Simulation summary

We ran PET-OMat-S (machine-learned potential) on SnAgNaBaSe₄ (C2) (at a pressure of 2 GPa) and found that its atomic volume is 28.3 Å^3/atom.